ordered Si0.5Ge0.5 (space group P-6m2), +1.5% biaxial strain in the (10-10) plane / evGW0@r2SCAN / calculated band gap 0.8 eV [experiment: Si0.5Ge0.5 (alloy, amorphous): optical gap 1.43 eV (film, hydrogenated a-Si,Ge:H, about 50 at.% Ge, magnetron sputtered, Tauc plot)]